LDA run on In2PSb [P-4m2], on the lattice of In2PAs finished: lowest ω_opt(Γ) (< 0 if imaginary) = 13.42 cm⁻¹
PBE+D3(BJ) run on BiScSe₂Te [No. 160] finished: lowest ω_opt(Γ) (< 0 if imaginary) = 51.55 cm⁻¹
GGA-PBEsol run on hexagonal ZnS, uniaxial strain ∥ [0001]: +1.5% finished: lowest ω_opt(Γ) (< 0 if imaginary) = 72.67 cm⁻¹
PET-OMat-S (machine-learned potential) run on HfCrGa₄ [No. 47] finished: lowest ω_opt(Γ) (< 0 if imaginary) = 40.61 cm⁻¹
GGA-PBEsol run on MgSnN₂ [No. 33] finished: lowest ω_opt(Γ) (< 0 if imaginary) = 107.9 cm⁻¹
EAM (force field) run on WMo [Cmme], -0.8% biaxial strain in the (001) plane finished: lowest ω_opt(Γ) (< 0 if imaginary) = 99.69 cm⁻¹
PET-OMAD-S+D3(BJ) (machine-learned potential) run on Hg₄GaVO₈ [No. 22] finished: lowest ω_opt(Γ) (< 0 if imaginary) = 40.67 cm⁻¹
GGA-PBE run on rhombohedral Sb [No. 166] finished: lowest ω_opt(Γ) (< 0 if imaginary) = 110.3 cm⁻¹
SevenNet-0 (machine-learned potential) run on NbFe6Pb6 [P6/mmm] finished: lowest ω_opt(Γ) (< 0 if imaginary) = -57.13 cm⁻¹
rigid-ion Morse (force field) run on SiGeO4 [Cmmm] finished: lowest ω_opt(Γ) (< 0 if imaginary) = 189.0 cm⁻¹
SevenNet-0 (machine-learned potential) run on L12 PtNi3 [Pm-3m] finished: lowest ω_opt(Γ) (< 0 if imaginary) = 126.5 cm⁻¹
GGA-PBE run on Ge₅C₇ [No. 156] finished: lowest ω_opt(Γ) (< 0 if imaginary) = 39.53 cm⁻¹